First-principles data

amorphous In-Ga oxide (In:Ga = 2:1), In atom (bonded to 6 O and 1 H; to 6 O without the defect; 2.43 Å from the defect) at an O vacancy holding one H (charge -1; as H on metal; the missing O was bonded to 2 In and 1 Ga; nearest metals In at 1.6 Å, Ga at 1.8 Å, In at 2.2 Å, In at 3.5 Å and In at 3.5 Å) by DFT (r2SCAN) (remark: not checked against measurements; a learned potential made the glass; it may ionize in a larger cell; metals trap two of the electrons, and in HSE06 such forms are almost never as stable as charge +1; without the cell's charged background, about 0.2 eV higher per unit of positive charge; with the core hole its sign may differ) => In 1s binding energy shift without final-state effects, relative to the In average in the defect-free film -0.09 eV, initial-state In 1s core-level binding energy shift relative to the same atom in the defect-free structure 0.11 eV
initially bare wurtzite ZnO(10-10), then modified (O replaced by 2 F: 6.0 per nm²), recoil ejection of ZnF from the surface, kick along the outward normal to the group ZnF as a whole with ligands that it shared with its neighbours, which has 1 Zn-O, 2 Zn-F and 1 F-Zn bonds to the surface and whose Zn lies 0.75 Å below the highest atom, 1.34 nm² cell at 0 K, one trajectory after a recoil of 12.09 eV, the departing fragment being the kicked atoms with any ligands that hung on them, less any that have broken away by r2SCAN molecular dynamics (remark: may be off, as the trajectory didn't conserve energy well) => height gained by the departing fragment at t = 95.9 fs 3.52 Å, height gained by the departing fragment at t = 121.77 fs 4.03 Å, height gained by the departing fragment at t = 156.18 fs 4.53 Å
sapphire (Al2O3), complex formed by a vacant Al site and a Hf-on-Al substitution, charge +1, spin 3/2, about C1 symmetry, nucleus: O with 3 Al at 1.89 to 1.95 Å, 3.23 Å from the atom with the most spin by r2SCAN on HSE06 geometries (remark: the ground state is unsure; in a test radical the isotropic part was over 25% off the all-electron value) => ¹⁷O hyperfine coupling (Axx + Ayy + Azz)/3 -31.6 MHz, anisotropic part b of the ¹⁷O hyperfine interaction (A∥ = a_iso + 2b) -37.9 MHz
otherwise Cl-terminated Ge(001)-(2×1), reaction C2H2(g) → C2H2* (addition to dangling bonds; one C atom bonds to each site) at the two atoms of one dimer (bare Ge and bare Ge), lateral cell area of 2.56 nm² by transition-state theory on rev-vdW-DF2//r2SCAN+rVV10 (remark: r2SCAN+rVV10 missed its lab check on barriers) => log₁₀ of the first-order rate constant for reaction from the adsorbed state, in s⁻¹, at 300 °C 9.8, log₁₀ of the first-order rate constant for reaction from the adsorbed state, in s⁻¹, at 400 °C 10.1, log₁₀ of the first-order rate constant for reaction from the adsorbed state, in s⁻¹, at 500 °C 10.4
VN [#187], vacancy-mediated migration of La, replacing vanadium, with a vanadium-site vacancy as its partner by optB86b-vdW on r2SCAN geometries (remark: not checked against measurements; a structure wasn't relaxed in its final electronic state) => binding energy of the solute–vacancy pair (positive values mean binding) 2.28 eV
Sn-alloyed BaZrO3 perovskite with 4 Sn on the Zr sublattice per 8 formula units, one quasi-random supercell, stress: none, space group: P2/m, pseudocubic axes: a ≤ b ≤ c by DFT (PBEsol) (remark: the same calculation in PBEsol on the r2SCAN+rVV10 structure missed its lab check; its symmetry isn't settled) => high-frequency dielectric constant along a 4.77, relative permittivity at optical frequencies for E ∥ b 4.77, clamped-ion dielectric constant in the c direction 4.77
product complex of the gas-phase ligand exchange Co(tmeda)Cl2 + Al(CH3)3 → Co(tmeda)(CH3)Cl + Al(CH3)2Cl, quartet; tmeda: tetramethylethylenediamine by PBE0-D3(BJ)//ωB97X-D3(BJ) (remark: not checked against measurements) => H_rel (298 K, separated reactants as zero) -81.8 kJ mol⁻¹
ZrC [Fm-3m], interstitial F, most stable site, F taken from F2 gas by PBEsol on rescaled r2SCAN geometries (remark: not checked against measurements) => solution energy without ZPE correction -0.65 eV, zero-point-corrected dissolution energy (zero-point term from r²SCAN) -0.63 eV
Pd2Si [#189], W-on-Si substitution, most stable of the symmetry-inequivalent sites by DFT (r2SCAN) (remark: not checked against measurements) => dissolution energy of W with elemental bulk W and Si as reference states 3.67 eV
amorphous multicomponent oxide with In, Ga and Zn cations in a mole ratio of 2:3:1, In atom (neighbours O at 2.09, 2.12, 2.12, 2.18 and 2.47 Å; nearest metal Ga at 3.00 Å; 5.31 Å from the defect) at an O vacancy holding one H (charge 0; as H on metal; the missing O was bonded to 1 In and 2 Ga; nearest metals Ga at 1.7 Å, In at 2.2 Å, Ga at 2.4 Å, Ga at 3.4 Å and Ga at 3.8 Å) by LAK on r2SCAN geometries (remark: not checked against measurements; a learned potential made the glass; the isotropic part lacks core polarization; this form is never the stable one in HSE06) => ¹¹⁵In Fermi contact hyperfine coupling 709 MHz, ¹¹⁵In hyperfine interaction along the principal axis of weakest coupling 668 MHz, second-strongest principal hyperfine coupling to the indium-115 nucleus 671 MHz, largest-magnitude principal value of the ¹¹⁵In hyperfine tensor 787 MHz
m-HfO2, complex formed by a Ti-on-Hf substitution and a F-on-O substitution, charge 0, spin 1/2, on the O site with 3 Hf at a mean 2.08 Å, about C1 symmetry, nucleus: Ti with 6 O at 2.00 to 2.32 Å and 1 F at 2.21 Å, part of the defect and with the most spin by hybrid DFT (HSE06) (remark: transition-metal guests' couplings missed their lab check; much of the isotropic part may be the PAW potential's error; the orbital term is left out, and may be large) => isotropic HFCC of titanium-47 47.2 MHz
wurtzite AlN [P63mc], Ge on Al's site next to Ge on Al's site, charge -1, spin 1/2, about Cs symmetry, nucleus: Al with 4 N at 1.87 to 1.89 Å, 3.24 Å from the atom with the most spin, mean of 2 alike by r2SCAN on HSE06 geometries (remark: this charge is never the stable one; the isotropic part lacks core polarization) => isotropic component of the aluminum-27 hyperfine interaction 10.7 MHz, b(²⁷Al) = (A∥ − A_iso)/2 1.60 MHz
indium zinc oxide (amorphous, 1 In per 3 Zn), Zn atom (neighbours O at 1.97, 2.00 and 2.06 Å; H at 1.63 Å; nearest metal Zn at 2.89 Å; 1.63 Å from the defect) at an O vacancy with one H 3.4 Å away (charge -1; as H on metal; the missing O was bonded to 4 Zn; the metals nearest to the vacant site are In at 1.8 Å, Zn at 1.9 Å, Zn at 1.9 Å, Zn at 2.7 Å and Zn at 3.1 Å) by r2SCAN ΔSCF (remark: not checked against measurements; a learned potential made the glass; it may ionize in a larger cell; metals trap two of the electrons, and in HSE06 such forms are almost never as stable as charge +1; without the cell's charged background, about 0.2 eV higher per unit of positive charge) => ΔBE(Zn 2p) relative to the Zn mean in the defect-free film 0.25 eV
Rh [Fm-3m], adsorbed atomic Cl on the (111) surface, unreconstructed, with the B step (close-packed, with a triangular microfacet), on the vicinal (332) surface with terraces 12.3 Å wide, one Cl per 8.0 Å of step, with Cl at the step, bonded to 1 Rh of the step's edge and 1 Rh of the terrace by DFT (PBEsol) => z − z(unrelaxed step edge) 0.18 Å, signed horizontal distance from the ideal, unrelaxed step edge (downhill positive) 2.33 Å, closest Cl-Rh contact 2.35 Å
rearranged form of amorphous Si3N4 with F and NH, one impact of a neutral 15 eV Ar atom, incident along the normal, aimed at a point 0.1 Å from the middle of the widest gap between the top atoms, on a line that passes 0.24 Å from H 1.7 Å below the top and 0.37 Å from N 2.5 Å below the top, slab at 0 K, depths below the host's highest atom, negative above it by r2SCAN molecular dynamics (remark: the total energy wasn't well conserved; one trajectory, not a mean; a learned potential made the glass) => kinetic energy (KE) of the substrate atoms at a simulation time of 57.1 fs 4.36 eV, kinetic energy (KE) of the substrate atoms at a simulation time of 79.5 fs 3.90 eV, kinetic energy (KE) of the substrate atoms at a simulation time of 117.5 fs 5.08 eV, kinetic energy (KE) of the substrate atoms at a simulation time of 172.4 fs 4.50 eV, kinetic energy (KE) of the substrate atoms at a simulation time of 195 fs 4.44 eV, kinetic energy (KE) of the substrate atoms at a simulation time of 237.7 fs 4.15 eV
β-Ga2O3 [#12], complex formed by a Mg-on-Ga substitution and a C-on-O substitution, charge 0, spin 1/2, on the O site with 3 Ga at a mean 1.91 Å and the Ga site with 6 O at a mean 2.00 Å, about C1 symmetry, nucleus: O with 1 C at 1.42 Å and 2 Ga at 1.91 to 2.17 Å, 1.42 Å from the atom with the most spin by DD-PBE0 on HSE06 geometries => ¹⁷O hyperfine coupling (Axx + Ayy + Azz)/3 -17.0 MHz, anisotropic part b of the ¹⁷O hyperfine interaction (A∥ = a_iso + 2b) -22.7 MHz, quadrupolar coupling constant χ of oxygen-17 -7.52 MHz, atomic spin population (Voronoi partitioning) 0.124 electrons